Calculated properties

With PBEsol+SOC, we obtain for rhombohedral La₂ScTe (R3̄m, No. 166) a density of states within about 0.2 eV of the Fermi energy of 1.456 states/eV per atom.
Calculations on tetragonal TiPt₂Al₅ (I4/mmm, No. 139) (+1.2% uniaxial strain along [100]) with HSE06 yield a density of states within about 0.2 eV of the Fermi energy of 0.261 states/eV per atom, an energy difference ΔE with respect to the unstrained lattice of 1.195 meV atom⁻¹ and a uniaxial stress (tension positive) of 2.112 GPa.